First-principles data

hydroxylated α-Al2O3(0001), with 15.3 bridging OH per nm², reaction O-H* + Ni(acac)2 → O-Ni(acac)* + Hacac (first ligand exchange), 1.37 nm² cell by r2SCAN+rVV10 -> Bader net atomic charge on the reacting H atom, transition state 0.65 e, Bader net atomic charge on the reacting Ni atom, transition state 1.37 e